compound & symmetry & case & method & result \\
\hline
GeO$_4$Zr (100) & Cmmm & film 9.8 angstroms in thickness & DFT-PBE & calculated band gap 0.52 eV \\
ZnZrO3 & R3c & - & SevenNet-l3i5 (machine-learned potential) & volume 12.2 Å³/atom \\